| Formula | Space group | System | measured | Method | Remark | Result |
|---|---|---|---|---|---|---|
| VTaSi6C8 | Pm | uniaxially strained by +3% along [100] | - | PBEsol+DMFT | - | largest long-lived d-shell local moment in the paramagnetic state 0.415 Bohr magnetons; maximum instantaneous local moment of a d shell 1.736 Bohr magnetons; mass enhancement m*/m 1.203 |
| ordered Rb1.5KLi0.5Sb | R-3m | - | - | r²SCAN | - | electron effective mass 0.18 m0 |
| germanium(IV) chloride | I-42m | at p = 6 GPa | - | HSE06+D3 | - | theoretical energy band gap 5.37 eV |
| HgPt3Mg4 | P4/mmm | - | - | vdW-DF-cx | doubtful: it includes the strain energy of another functional's geometry | ΔEf -0.72 eV per atom |
| RhNiTi4 | P4/mmm | (001) in-plane biaxial strain of -2% | - | GGA-PBEsol | doubtful: the average over energy may be far from the value at the Fermi level itself, and can even change the other way | D(E) averaged from about 0.2 eV below to about 0.2 eV above EF 0.681 states/eV per atom |
| Nb2VSi2 | P4/mbm | - | - | BLYP | - | ΔEf -0.39 eV per atom |
| Mg3S2Te | Immm | - | - | B3PW91 | - | theoretical direct gap Eg,dir 2.116 eV |
| chalcopyrite AgGaS2 | I-42d | -1.6% biaxial strain in the (100) plane | unstrained AgGaS2 (I-42d): band gap 2.62 eV (298 K) | GW (G0W0@HSE06) | - | theoretical energy band gap 2.61 eV |
| CoLaGe | P4/nmm | opposite spins on successive (100) layers | - | vdW-DF-cx | - | D(E) averaged from about 0.4 eV below to about 0.4 eV above EF 0.889 states/eV per atom; largest single-site spin moment (m_max) 0.000 Bohr magnetons |
| Cu2PtCo2Mn3 | Fmm2 | - | - | GGA-PBEsol | doubtful | D(E) averaged from about 0.4 eV below to about 0.4 eV above EF 0.974 states/eV per atom; largest single-site spin moment (m_max) 2.976 Bohr magnetons |
| C6H5AsO3 | P2_1/m | at p = 1 GPa | - | r2SCAN0 | - | theoretical energy band gap 3.96 eV |
| RaCaScPO6 | F-43m | - | - | r²SCAN | - | electron effective mass 1.31 m0 |
| WNb2HfC4 | R3m | - | - | PET-OMAD-S (machine-learned potential) | - | isotropic shear modulus μ (Hill approximation) 148.6 GPa; E_Hill 378.7 GPa; single-crystal elastic constant C11 469.1 GPa; single-crystal elastic constant C12 164.3 GPa; single-crystal elastic constant C13 206.6 GPa; single-crystal elastic constant C33 428.1 GPa |
| CoHfSi | Pnma | (010) in-plane biaxial strain of +2% | - | rSCAN | - | D(E) averaged from about 0.4 eV below to about 0.4 eV above EF 0.650 states/eV per atom |
| In2Ga3As3Sb2 | R3m | +1.5% uniaxial strain along [0001] | - | GGA-PBEsol | - | average volume per atom 27.5 A^3/atom |
| AlMnNb6 | Pm-3 | - | - | HISS | - | wavenumber of the lowest-lying optical phonon at the Brillouin zone centre (negative if imaginary) 97.43 cm-1 |